Simulation summary

When rhombohedral La-Cu-Ga compound LaCu2Ga in R-3m is calculated with MACE-MPA-0 (machine-learned potential), the elastic stiffness constant C44 is 22.26 GPa, the Poisson's ratio from the Hill-averaged bulk and shear moduli is 0.303, the polycrystalline longitudinal elastic wave velocity vl is 3.847 km/s, the polycrystalline transverse sound velocity is 2.046 km/s and the θD from the mean sound velocity is 251.1 K.
When Na2Mg2PSb in P4mm is calculated with vdW-DF-C09, the volume is 24 Å^3/atom.
We ran HSE06 on tetragonal Cs2K2Mg4SbAs3 in I4mm (-0.75% (001) biaxial strain) and found that its lowest zone-centre optic mode frequency (negative when imaginary) is 50.46 cm⁻¹.
We ran SG4 on rhombohedral strontium tantalum nitride (SrTaN2) in R-3m (lattice parameters set to CaTaN2 values) and found that its density of electronic states g(E) within roughly 0.2 eV on either side of the Fermi level is 0.317 states/eV per atom, its average Fermi velocity is 6.139 10⁵ m/s, its directionally averaged bare plasma frequency is 5.587 eV, its ωp (basal plane) is 5.824 eV, its unscreened plasma frequency along c is 5.080 eV and its direction-averaged resistivity scaling figure of merit (ρ0λ) is 10.92 10⁻¹⁶ Ω m².
We ran MACE-MPA-0 (machine-learned potential) on trigonal La-Ag-Ga compound La2AgGa3 in P3m1 (at 1.5 gigapascals) and found that its lowest zone-centre optic mode frequency (negative when imaginary) is 75.86 cm⁻¹.
When monoclinic Na2LaBiTe2S2 in P2/m is calculated with r²SCAN, the maximum phonon frequency at Γ (simulation cell) is 220.7 cm⁻¹.
We ran HSE06 on orthorhombic Al3BAs4 in Pmm2 and found that its calculated minimum direct energy gap is 1.492 eV.
We ran r²SCAN+D3(BJ) on Y2SeS2 in C2/m (remark: doubtful: it includes the strain energy of another functional's geometry) and found that its alloy formation enthalpy from the C2/m parent compounds Y2Se3 and Y2S3 is -2.524 meV/atom.
We ran LDA on NaGaSiO4 in I-4 and found that its lowest zone-centre optic mode frequency (negative when imaginary) is 127.0 cm⁻¹.
We ran BEEF-vdW on tetragonal RbCl2F in P4/mmm (uniaxially strained by +1% along [100]) and found that its calculated minimum direct energy gap is 2.475 eV.
We ran r²SCAN on tetragonal Pb2CaAsBr2Cl in P4/mmm and found that its density is 5.416 g/cc, its mean nearest-neighbour distance is 3.006 Å, its cell parameter a is 6.012 Å, its unit-cell parameter c is 6.147 Å and its mean distance between the arsenic site and the 6 closest atoms is 3.029 Å.
When orthorhombic Mo-Co-Rh-Ga compound MoCoRh5Ga in Pmmm is calculated with PBEsol, the density of electronic states g(E) within roughly 0.4 eV on either side of the Fermi level is 0.855 states/eV per atom, the G_Hill is 138.0 GPa, the Hill Young's modulus EH is 354.1 GPa, the maximum phonon frequency at Γ (simulation cell) is 255.4 cm⁻¹, the alloy formation enthalpy from the P4/mmm parent compounds MoRh6Ga and MoCo6Ga is 9.740 meV/atom and the Poisson's ratio from the Hill-averaged bulk and shear moduli is 0.283.